Simulation summary

Rh2AgZn3 [P4/mmm], (110) surface, 8.6 Å film; HISS; density of states within about 0.2 eV of the Fermi level 0.301 states/eV per atom
HNiOCl [R3m]; GGA-PBEsol; lattice constant a 3.246 Å; lattice constant c 16.52 Å; density 3.671 g/cm³; mean distance to the nearest neighbour 1.568 Å; shortest distance between two atoms 0.984 Å [experimental value: HNiOCl (C19 type, hexagonal 6-layer cell, R-3m): density 3.55 g/cm³ (X-ray density)]